DFT results

formula	system	method	remark	shortest bond from adsorbate Cl to surface Ru [Å]
BCl3 on the bare ruthenium (0001) surface	molecularly adsorbed at 0.99 per nm²	rev-vdW-DF2	at best metastable, as a reacted form is lower in r2SCAN+rVV10	2.45
BCl3 on clean RuAl(110)	molecularly adsorbed at 1.00 per nm²	rev-vdW-DF2	at best metastable, as a reacted form is lower in r2SCAN+rVV10	2.56